[r²SCAN] AgAl2S4 (#111): crystal density = 3.122 g/cm^3, mean nearest-neighbour distance = 2.298 Å, a-axis lattice constant = 5.058 Å, lattice parameter c = 6.029 Å, S-site bond length averaged over the 3 nearest neighbours = 2.344 Å
[HSE] Li5PO5 (#12): crystal density = 2.775 g/cm^3, mean nearest-neighbour distance = 1.805 Å, a-axis lattice constant = 9.033 Å, b = 3.770 Å, lattice parameter c = 5.404 Å, β (conventional cell) = 108.7 degrees
[HSE06+D3] C28H24N2O4Se4 (P-1): crystal density = 1.905 g/cm^3, mean nearest-neighbour distance = 1.210 Å, a-axis lattice constant = 4.926 Å, b = 11.07 Å, lattice parameter c = 12.94 Å, Se-site bond length averaged over the 2 nearest neighbours = 1.864 Å
[r²SCAN] Pt5Si3 (#55): crystal density = 14.54 g/cm^3, mean nearest-neighbour distance = 2.381 Å, a-axis lattice constant = 6.135 Å, b = 11.51 Å, lattice parameter c = 3.428 Å, Si-site bond length averaged over the 12 nearest neighbours = 2.895 Å
[r²SCAN] YPd2Bi (P4/mmm), P4/mmm order with 33% unlike pairs: crystal density = 9.954 g/cm^3, mean nearest-neighbour distance = 2.997 Å
[GGA-PBEsol] Ti2Mo2C3 (R3m): crystal density = 6.924 g/cm^3, mean nearest-neighbour distance = 2.099 Å, a-axis lattice constant = 3.039 Å, lattice parameter c = 29.11 Å, average first-shell bond length around the Mo site = 2.128 Å
[r²SCAN] Y2Pd12BiAs (#139): crystal density = 10.75 g/cm^3, mean nearest-neighbour distance = 2.745 Å, a-axis lattice constant = 8.036 Å, lattice parameter c = 8.322 Å, As-site bond length averaged over the 12 nearest neighbours = 2.819 Å
[r²SCAN] Zr4MoN4 (#87): crystal density = 7.478 g/cm^3, mean nearest-neighbour distance = 2.226 Å, a-axis lattice constant = 7.072 Å, lattice parameter c = 4.590 Å, Mo-site bond length averaged over the 4 nearest neighbours = 2.242 Å
[r²SCAN] Ti4RuAu (#123): crystal density = 8.408 g/cm^3, mean nearest-neighbour distance = 2.735 Å, a-axis lattice constant = 3.042 Å, lattice parameter c = 10.45 Å, Au-site bond length averaged over the 8 nearest neighbours = 2.851 Å
[r²SCAN] AlW4Mo5 (#123): crystal density = 13.12 g/cm^3, mean nearest-neighbour distance = 2.710 Å, a-axis lattice constant = 3.172 Å, lattice parameter c = 15.62 Å, average first-shell bond length around the W site = 2.845 Å
[HSE] AgBC4N4 (#215), +1.6% [001] uniaxial strain: crystal density = 1.911 g/cm^3, mean nearest-neighbour distance = 1.307 Å, smallest first-neighbour distance of carbon = 1.151 Å, longest C–neighbour distance in the first coordination sphere = 1.151 Å, mean ε_trans = -0.755 %; vs lab value: unstrained AgBC4N4 (cubic, P-43m): density 1.964 g/cm³ (X-ray density)
[r²SCAN] InGa4AsPSb3 (#1): crystal density = 5.364 g/cm^3, mean nearest-neighbour distance = 2.530 Å, a-axis lattice constant = 4.234 Å, b = 7.292 Å, lattice parameter c = 9.497 Å, Ga-site bond length averaged over the 4 nearest neighbours = 2.555 Å